When a neutral O vacancy (site 2 of 4) in InCu3Ga4O8 (Pmm2) (32-atom cell) is calculated with r2SCAN+rVV10 (remark: doubtful), the net spin moment of the cell is 0.249 μB and the largest spin moment on one atom is 0.014 μB.
We ran r²SCAN on a Sn_Sb center in Na2ScSbSe4 (#10) (site fraction 1/4) (remark: doubtful) and found that its net spin moment of the cell is 0.348 μB and its largest spin moment on one atom is 0.069 μB.
When In substituting for Hf in Y2HfO5 (C2/c) (1 in 4) is calculated with GGA-PBEsol, the net spin moment of the cell is 1 μB and the largest spin moment on one atom is 0.097 μB.
When an As_Se center (site 3 of 3) in Mg2CdSe3 (magnesium cadmium selenide) (#9) (dopant: As, 5.56%) is calculated with r²SCAN, the net spin moment of the cell is 1 μB and the largest spin moment on one atom is 0.420 μB.